Calculated properties

Q: What does DFT (PBEsol) give for tin replacing indium in InAs in R-3m, rhombohedral (biaxial ε_∥ = +0.8% on (111), 25% Sn)?
A: The average DOS within approximately ±0.4 eV of the Fermi level is 0.463 states/eV per atom.

Q: What does r²SCAN+D3(BJ)-ATM give for a neutral gallium-on-indium antisite defect in InGaAlSb3 in Imm2, orthorhombic (relative to the pure elements, supercell of 30 atoms)?
A: The formation enthalpy is -0.01 eV.

Task: estimate the DFT (PBE) result for Sr2CuAsO6 in Fm-3m.
Answer: average DOS within approximately ±0.4 eV of the Fermi level 0.549 states/eV per atom

Task: estimate the rVV10 result for a 2D sheet of AuI in P42/ncm, tetragonal (1 monolayer).
Answer: hole effective mass (harmonic mean over directions) 0.380 mₑ

Q: What does DFT-LDA give for alpha-CuInSe2 (110) (thickness t = 8.2 Å) (remark: doubtful: it includes the strain energy of another functional's geometry)?
A: The surface formation energy is 0.56 J/m^2.

Task: estimate the AM05 result for Mg3Au in P63/mmc.
Answer: average DOS within approximately ±0.2 eV of the Fermi level 0.309 states/eV per atom

Q: What does DFT (PBE) give for a neutral aluminum-on-phosphorus antisite defect in cubic AlP (P-rich case, periodic cell with 32 atoms)?
A: The formation enthalpy is 5.71 eV.

Q: What does DFT-LDA give for Cs3AgO in P63/mmc, hexagonal?
A: The CBM effective mass is 0.57 mₑ.

Q: What does DFT (PBE) give for a neutral hydrogen interstitial in TiNbAl6 in C2/m, monoclinic (relative to the pure elements, supercell of 24 atoms) (remark: doubtful: it includes the strain energy of another functional's geometry)?
A: The formation enthalpy is 0.26 eV.

Task: estimate the DFT (PBEsol) result for the (001) surface of MnS in Fm-3m (12.4 Å film) (remark: not the ground state).
Answer: mean nearest-neighbour distance 2.437 Å, vertical distance between the film's topmost and bottommost nuclei 10.04 Å and shortest nearest-neighbor distance 2.385 Å

Task: estimate the r2SCAN meta-GGA result for NaLiSrGeS4 in I-4, tetragonal.
Answer: volume per atom 22.3 Å3/atom

Q: What does PBE0@PBE give for the (11-20) surface of Zn4S3Te in P3m1 (9.8 Å film)?
A: The ionisation energy is 6.16 eV.

Q: What does r²SCAN+rVV10 give for AgP2BiSe6 in P21?
A: The hole effective mass (harmonic mean over directions) is 2.524 mₑ.

Q: What does EAM (force field) give for Fe2CoNi in P4/mmm?
A: The volume per atom is 11.5 Å3/atom.

When MgO (phase not stated) is measured, the bulk modulus is 166 GPa (293 K, cubic, from single-crystal elastic constants).
Q: What does DFT-LDA give for MgO in F-43m, cubic?
A: The B_0 is 132 GPa.

Q: What does DFT (PBE) give for Li4WO4 (101) in I4/m, tetragonal (thickness t = 5.9 Å)?
A: The mean nearest-neighbour distance is 1.916 Å, the vertical distance between the film's topmost and bottommost nuclei is 4.896 Å and the shortest nearest-neighbor distance is 1.879 Å.

Task: estimate the DFT (PBEsol) result for TiGeN2O in Cc.
Answer: hole effective mass (harmonic mean over directions) 1.845 mₑ, isotropic shear modulus μ (Hill approximation) 37.90 GPa, VRH Young's modulus 98.58 GPa, ν_H 0.300, polycrystalline longitudinal elastic wave velocity v_l 6.122 km/s and aggregate shear-wave velocity V_S 3.269 km/s

Task: estimate the DFT (PBE) result for ordered Hf0.125Zr0.125Ti0.75N in Amm2, orthorhombic.
Answer: volume per atom 10.3 Å3/atom

Task: estimate the PBE+D3(BJ) result for wurtzite CdTe (10-10) (thickness t = 4.0 Å) (remark: doubtful: it includes the strain energy of another functional's geometry).
Answer: surface formation energy 0.32 J/m^2

Task: estimate the r2SCAN meta-GGA result for a neutral silicon-on-tin antisite defect (site 1 of 4) in Sn2SiGe3 in P3m1, trigonal (36 atoms per supercell).
Answer: calculated energy gap between occupied and unoccupied states 0.123 eV

Q: What does DFT (PBEsol) give for Ga2AlAsSb2 in Imm2, orthorhombic?
A: The volume per atom is 26.7 Å3/atom.

Q: What does DFT (PBEsol) give for ordered Mg0.2Cd0.2Zn0.6S (11-20) in R3m, rhombohedral (thickness t = 5.8 Å)?
A: The ionisation energy is 6.07 eV.

Task: estimate the r2SCAN meta-GGA result for PtSeTe (11-20) in P3m1, trigonal (thickness t = 5.9 Å).
Answer: average DOS within approximately ±0.2 eV of the Fermi level 0.299 states/eV per atom

Task: estimate the DFT-LDA result for ordered BeBr1.5Cl0.5 in Cm, monoclinic.
Answer: calculated bandgap 5.16 eV